Calculated properties

According to GGA-PBE, MgCa₃ in Pm3̄m has a formation energy from the elements of 0.0 eV atom⁻¹.
According to r2SCAN+rVV10, Ga₂MgGeO₆ in R3 has a hole effective mass in the heaviest direction of 2.83 m_0, an energy separation between the highest and second-highest valence bands at the VBM k-point of 0.24 eV, a smallest splitting between the lowest and next conduction bands near the conduction band minimum of 3.73 eV and a minimum splitting between the top two valence bands near the VBM of 0.06 eV.